DFT results

* WRuB [C2/m]: r2SCAN real part of the dielectric function at 633 nm 15, absorptive part ε<sub>2</sub> of the complex permittivity for 633 nm light 26
* YTiAl<sub>4</sub> [F-43m]: r2SCAN real part of the dielectric function at 633 nm 3.8, absorptive part ε<sub>2</sub> of the complex permittivity for 633 nm light 30